Simulation summary

Task: estimate the r²SCAN result for an O atom (of a hydroxyl; neighbours Ga at 2.02 Å (which has 5 O), In at 2.18 Å (5 O); H at 1.002 Å; 1.0 Å from the defect) at interstitial H (charge -1; as a hydroxyl; nearest metals Ga at 2.5 Å, In at 2.6 Å, In at 2.9 Å, Ga at 2.9 Å and In at 3.0 Å) in reduced-density amorphous InGaZnO4 (ρ = 5.24 g cm⁻³) (remark: such values missed their lab check; a learned potential made the glass; metals trap two of the electrons, and in HSE06 such forms are almost never as stable as charge +1; includes a lasting rearrangement of the glass; the sign means little, as η is near 1).
Answer: ¹⁷O C_Q -4.16 MHz and asymmetry ηQ of the quadrupole coupling tensor 0.99